Calculated properties

| Compound | Symmetry | Case | Theory | Lowest ω_opt(Γ) (< 0 if imaginary) [cm⁻¹] |
|---|---|---|---|---|
| Sc2InN3 | I4/mmm | -2.25% strain along [001], no Poisson relaxation | DFT-PBE | 132.1 |